First-principles data

formula & symmetry & method & α$_{L}$ (directional avg., 300 K, ML potential) [10⁻⁶/K] & average Grüneisen parameter at 300 K from a machine-learning potential & constant-volume temperature derivative of pressure at 300 K from a machine-learned force field [MPa/K] & α$_{a}$(300 K) from a machine-learned interatomic potential [10⁻⁶/K] & MLIP-predicted axial thermal expansion coefficient α$_{b}$ at 300 K [10⁻⁶/K] & linear thermal expansion coefficient α$_{c}$ at 300 K calculated with a machine learning interatomic potential [10⁻⁶/K] \\
\hline
hexagonal intermetallic Ag$_{3}$Tl$_{7}$ & No. 186 & a learned potential, quasi-harmonic to first order, on a structure that the potential relaxed and DFT didn't & 23.7 & 2.01 & 3.37 & 30.8 & 30.8 & 9.5 \\